Q: What does DFT-r2SCAN give for a W-on-In substitution (W_In) in rhombohedral GaInZnO4 [No. 160] (ordered model, q = +3)?
A: The off-center displacement of W is 0.14 angstrom.